{"formula": "tetragonal WSi2", "sg": "I4/mmm", "case": "Zr diffusion by exchange with a vacancy, on the W sublattice, in a pair with one W vacancy", "xc": "RPBE on r²SCAN geometries", "remark": "not checked against measurements; an upper bound; activation energies built on it missed their lab check", "barrier to migration parallel to the (001) plane [eV]": 6.45, "upper bound on the barrier to 3D long-range migration, E_m [eV]": 9.05, "highest saddle-point energy for solute jumps, relative to the most stable solute–vacancy pair [eV]": 4.50}
{"formula": "diffusion of the pair of substitutional P and a vacancy on Al sites along the Σ5 (310)[001] symmetric tilt grain boundary in CsCl-type RhAl", "xc": "DFT-PBEsol", "remark": "not checked against measurements; a path might leave an antisite behind", "barrier height for diffusive migration along [1-30] [eV]": 3.62, "minimum migration barrier over directions, relative to the bulk value [eV]": -0.77, "migration barrier in the easiest direction minus the bulk's, plus the segregation energy [eV]": -2.20}
{"formula": "W", "case": "V_{W}-mediated Pd_{W} diffusion, path: the lowest for long-range travel", "xc": "DFT-r2SCAN", "activation barrier for hopping [eV]": 1.90}
{"formula": "hexagonal Ti", "sg": "P63/mmc", "case": "K diffusion by exchange with a vacancy, on the Ti sublattice, in a pair with one Ti vacancy", "xc": "optB86b-vdW on r²SCAN geometries", "remark": "not checked against measurements; a structure wasn't relaxed in its final electronic state", "barrier to long-range 3D migration [eV]": 1.26, "highest saddle-point energy for solute jumps, relative to the most stable solute–vacancy pair [eV]": 1.27, "impurity–vacancy binding energy (positive if attractive) [eV]": 1.11}
{"formula": "tetragonal Ru2Al3", "sg": "I4/mmm", "case": "La diffusion by exchange with a vacancy, on the Ru sublattice, in a pair with one Ru vacancy", "xc": "optB86b-vdW on r²SCAN geometries", "remark": "not checked against measurements; activation energies built on it missed their lab check", "barrier to migration parallel to the (001) plane [eV]": 3.86, "upper bound on the barrier to 3D long-range migration, E_m [eV]": 7.88, "highest saddle-point energy for solute jumps, relative to the most stable solute–vacancy pair [eV]": 3.86}
{"formula": "cubic Ni3Si", "sg": "Pm-3m", "case": "Mo interstitial migration", "xc": "DFT-r2SCAN", "remark": "not checked against measurements", "barrier to long-range 3D migration [eV]": 1.64, "transition-state solution energy of Mo, highest saddle, vs. elemental bulk Mo [eV]": 6.62}
{"formula": "cubic RuAl", "sg": "Pm-3m", "case": "Bi diffusion by exchange with a vacancy, on the Al sublattice, in a pair with one Al vacancy", "xc": "DFT-r2SCAN", "remark": "not checked against measurements; a structure wasn't relaxed in its final electronic state; an upper bound; activation energies built on it missed their lab check", "barrier to long-range 3D migration [eV]": 3.63, "highest saddle-point energy for solute jumps, relative to the most stable solute–vacancy pair [eV]": 3.23}
{"formula": "tetragonal IrO2", "sg": "P42/mnm", "case": "Be interstitial migration", "xc": "DFT-r2SCAN", "remark": "not checked against measurements", "energy barrier for migration parallel to [001] [eV]": 1.00, "barrier to long-range 3D migration [eV]": 2.38, "transition-state solution energy of Be, highest saddle, vs. elemental bulk Be [eV]": -1.05}
{"formula": "trigonal Nb2N", "sg": "P-31m", "case": "Mn interstitial migration", "xc": "DFT-r2SCAN", "remark": "not checked against measurements", "barrier to migration parallel to the (001) plane [eV]": 0.88, "upper bound on the barrier to 3D long-range migration, E_m [eV]": 1.30, "transition-state solution energy of Mn, highest saddle, vs. elemental bulk Mn [eV]": 5.70, "energy of the true interstitial relative to the lowest-energy configuration, in which it occupies a host site [eV]": 0.17, "migration barrier for purely interstitial diffusion, without occupying a host lattice site [eV]": 0.71}
{"formula": "hexagonal Os", "sg": "P63/mmc", "case": "Ag diffusion by exchange with a vacancy, on the Os sublattice, in a pair with one Os vacancy", "xc": "PBEsol on r²SCAN geometries", "remark": "not checked against measurements", "barrier to migration parallel to the (001) plane [eV]": 3.22, "upper bound on the barrier to 3D long-range migration, E_m [eV]": 3.40, "highest saddle-point energy for solute jumps, relative to the most stable solute–vacancy pair [eV]": 1.63, "impurity–vacancy binding energy (positive if attractive) [eV]": 0.55}
{"formula": "Mo2C", "sg": "Pbcn", "case": "Ag migration by the interstitial mechanism, axes a < c < b", "xc": "DFT-r2SCAN", "remark": "not checked against measurements", "energy barrier for migration parallel to [001] [eV]": 0.73, "barrier to long-range 3D migration [eV]": 1.94, "transition-state solution energy of Ag, highest saddle, vs. elemental bulk Ag [eV]": 7.65}
{"formula": "cubic ScAl", "sg": "Pm-3m", "case": "Zr diffusion by exchange with a vacancy, on the Sc sublattice, in a pair with one Sc vacancy", "xc": "optB86b-vdW on r²SCAN geometries", "remark": "not checked against measurements; the whole cell distorts, so it may depend on the cell's size; activation energies built on it missed their lab check", "barrier to long-range 3D migration [eV]": 1.58, "highest saddle-point energy for solute jumps, relative to the most stable solute–vacancy pair [eV]": 1.58}
{"formula": "hexagonal Ti2AlC", "sg": "P63/mmc", "case": "Li diffusion by exchange with a vacancy, on the Al sublattice, in a pair with one Al vacancy", "xc": "RPBE on r²SCAN geometries", "remark": "not checked against measurements; a structure wasn't relaxed in its final electronic state; activation energies built on it missed their lab check", "barrier to migration parallel to the (001) plane [eV]": 0.75, "highest saddle-point energy for solute jumps, relative to the most stable solute–vacancy pair [eV]": 0.45}
{"formula": "rutile GeO2", "case": "Br interstitial migration, path: the lowest for long-range travel along one line, charge +1", "xc": "DFT-r2SCAN", "remark": "not checked against measurements", "activation barrier for hopping [eV]": 0.75, "volume of migration, defined as +∂E_m/∂p [Å³]": -0.4, "strain derivative of the migration barrier for biaxial strain in the (001) plane (tensile positive) [meV/%]": -40, "min. dE_m/dε over orientations (uniaxial stress ∥ [100], tensile ε > 0) [meV/%]": -20, "(∂E_m/∂ε)_max over orientations, uniaxial stress along [100], tension positive [meV/%]": -1}
{"formula": "hexagonal Hf", "sg": "P63/mmc", "case": "K diffusion by exchange with a vacancy, on the Hf sublattice, in a pair with one Hf vacancy", "xc": "optB86b-vdW on r²SCAN geometries", "remark": "not checked against measurements", "barrier to long-range 3D migration [eV]": 1.19, "highest saddle-point energy for solute jumps, relative to the most stable solute–vacancy pair [eV]": 1.19, "impurity–vacancy binding energy (positive if attractive) [eV]": 0.59}
{"formula": "IrAl", "sg": "Pm-3m", "case": "Zr migration by the vacancy mechanism, on Al's site, paired with a vacancy of Al", "xc": "optB86b-vdW on r²SCAN geometries", "remark": "not checked against measurements; activation energies built on it missed their lab check", "barrier to long-range 3D migration [eV]": 3.00, "highest saddle-point energy for solute jumps, relative to the most stable solute–vacancy pair [eV]": 3.00}